Hf2Ni2Bi (P4/mbm) | DFT-r2SCAN | single-crystal elastic constant C11: 216 GPa | single-crystal elastic constant C12: 91.7 GPa | single-crystal elastic constant C13: 112 GPa | single-crystal elastic constant C33: 188 GPa | single-crystal elastic constant C44: 69.8 GPa | single-crystal elastic constant C66: 58.2 GPa